Simulation summary

At the HSE06 hybrid DFT level, SnAg<sub>2</sub>MgSe<sub>4</sub> (No. 82) shows a computed largest energy gap near the Fermi level of 1.313 eV and a computed highest occupied to lowest unoccupied eigenvalue gap of 1.313 eV.

According to r2SCAN+rVV10, Ni substituting for Fe in CoFe (P-6m2) (1 in 18) has a density of states N(E) averaged over approximately E<sub>F</sub> ± 0.4 eV of 0.964 states/eV per atom, a spin polarisation in the vicinity of the Fermi level of -73.17 %, a total spin moment m<sub>s</sub> of the cell of 78.22 μ_B and a max. atomic spin moment m<sub>s</sub> of 2.811 μ_B.

According to optPBE-vdW, ordered Cd0.8Mg0.2Se0.1S0.1Te0.8 (P1, no. 1) (remark: doubtful: it includes the strain energy of another functional's geometry) has a formation enthalpy of -0.58 eV per atom.

At the optB86b-vdW+SOC level, CoIrGe<sub>2</sub> (110) (No. 225) (4.2-Å-thick slab) shows a magnetic moment of 0.00 μ_B/atom.

According to r2SCAN+rVV10, InYO<sub>3</sub> (No. 62) has a formation enthalpy of -2.89 eV per atom.

According to r2SCAN meta-GGA, MoW<sub>2</sub>Ta (110) (No. 216) (4.5-Å-thick slab) has a WF of 4.51 eV.

According to EAM (force field), Al<sub>2</sub>CoPt<sub>6</sub> (No. 69) has an elastic Debye temperature θ<sub>D</sub> of 277.8 K.

According to HISS, Cr on the vanadium site in V<sub>2</sub>CaO<sub>6</sub> (No. 12) (doped with 25% chromium) (remark: doubtful) has a computed largest energy gap near the Fermi level of 4.160 eV.

At the r2SCAN meta-GGA level, Ti<sub>2</sub>NbSiC<sub>4</sub> (No. 156) shows a cell parameter a of 3.273 angstrom and a c-axis length of 10.90 angstrom.

According to r2SCAN meta-GGA, Pd substituting for Ru in La4RuZn2 (C2/m) (1 in 4) has a cell parameter a of 11.90 angstrom, a length of lattice vector b of 5.244 angstrom, a c-axis length of 7.896 angstrom, an average bond length at the dopant site (8 nearest neighbors) of 2.990 angstrom and a ΔV/V (per-atom volumes) of 0.268 %.

According to DFT (PBEsol), a neutral Zn antisite on the Pd site (site 4 of 4) in Bi<sub>2</sub>ZnPd<sub>9</sub> (No. 123) (24 atoms/cell) has a density of states N(E) averaged over approximately E<sub>F</sub> ± 0.4 eV of 0.399 states/eV per atom.

At the HSE06 hybrid DFT level, GaCdSbSe (11-20) (No. 160) (6.5-Å-thick slab) shows an ionization energy of 5.52 eV.

According to r2SCAN+D3(BJ), a 2D sheet of HfSe<sub>3</sub> (No. 11) (2-layer stack) has a computed direct band gap of 0.890 eV.

According to r2SCAN meta-GGA, SnSi<sub>3</sub>O<sub>8</sub> (No. 143) has a formation enthalpy of -2.63 eV per atom.

According to mBEEF, the (100) surface of Cd2SnO4 (C2/m) (10.0 Å film) (remark: doubtful: it includes the strain energy of another functional's geometry) has an E<sub>surf</sub> of 0.60 J m-2.

According to DFT-LDA, IrBaGe (100) (No. 129) (4.2-Å-thick slab) (remark: doubtful: it includes the strain energy of another functional's geometry) has an E<sub>surf</sub> of 1.03 J m-2.

At the HSE06 hybrid DFT level, SnN<sub>2</sub> (001) (No. 205) (7.6-Å-thick slab) shows a mean nearest-neighbor separation of 1.685 angstrom, a slab thickness between the outermost nuclei of 5.993 angstrom and a shortest nearest-neighbor distance of 1.456 angstrom.

According to DFT (PBEsol), ZrYN<sub>2</sub> (No. 166) has a density of states N(E) averaged over approximately E<sub>F</sub> ± 0.2 eV of 0.233 states/eV per atom, a Fermi-surface average of v<sub>F</sub> of 8.376 10⁵ m/s, a G<sub>Hill</sub> of 158.1 GPa, a VRH Young's modulus of 382.6 GPa, an elastic tensor component C<sub>11</sub> of 422.7 GPa and an elastic tensor component C<sub>12</sub> of 108.0 GPa.

According to HISS, the (110) surface of MnFe2Ni (P4mm) (5.2 Å film) has a magnetic moment of 2.75 μ_B/atom.

At the r2SCAN+D3(BJ) level, a 2D sheet of MoWSe<sub>2</sub>Te<sub>2</sub> (No. 8) (1-layer slab) shows a hole effective mass (harmonic mean over directions) of 0.513 mₑ.

At the BEEF-vdW level, As on the O site (next to 6 Sr) in Sr<sub>3</sub>BaO<sub>4</sub> (No. 221) (substitution level 1/16) shows a ΔE<sub>sub</sub> of 5.89 eV.

At the DFT-LDA level, Ag on the Cu site in AlCuV<sub>2</sub> (No. 123) (substitution level 1/8) (remark: doubtful: it includes the strain energy of another functional's geometry) shows a ΔE<sub>sub</sub> of 0.69 eV.

According to DFT (PBEsol), a (110) film of Co4Ni (about 8 Å thick ({210} on the underlying cubic axes), with Ru for the outermost Co) has a computed energy gap of 0.00 eV.

According to SCAN, a neutral Si antisite on the Mg site in Al<sub>3</sub>RhMg<sub>3</sub>Si<sub>2</sub> (No. 157) (54 atoms/cell) has a density of states N(E) averaged over approximately E<sub>F</sub> ± 0.4 eV of 0.316 states/eV per atom.